With r²SCAN+rVV10, we obtain for a 5-atom molybdenum cluster supported on fluorinated α-Al2O3(0001) at a bridging fluorine coverage of 15.3 nm⁻² (most stable three-dimensional or standing geometry) a minimum Mo–Mo distance within the cluster of 2.26 Å, a d_min(F_surf) of 2.42 Å, a total Bader charge of the cluster of 0.11 e, a net spin magnetization of the cluster by Hirshfeld partitioning of 0.0 Bohr magnetons and an energy to detach the cluster from the support with its shape held frozen (positive if bound) of 0.74 eV.
With r²SCAN+rVV10, we obtain for the Mo_3 cluster on α-cristobalite SiO2(101) (2.4 OSiMe3/nm², 2.4 OH/nm²) (most stable three-dimensional or standing geometry) (remark: may include a change of the surface itself; an atom lies within the surface) a minimum Mo–Mo distance within the cluster of 2.08 Å, a d_min(H_surf) of 2.20 Å, a total Bader charge of the cluster of 0.26 e, a net spin magnetization of the cluster by Hirshfeld partitioning of 1.8 Bohr magnetons and an energy to detach the cluster from the support with its shape held frozen (positive if bound) of 1.64 eV.
With r²SCAN+rVV10, we obtain for a 5-atom Mo cluster on graphene (lowest heaped or upright form) a minimum Mo–Mo distance within the cluster of 2.21 Å, a d_min(C_surf) of 2.29 Å, a total Bader charge of the cluster of 1.26 e, a net spin magnetization of the cluster by Hirshfeld partitioning of 2.1 Bohr magnetons and an energy to detach the cluster from the support with its shape held frozen (positive if bound) of 3.39 eV.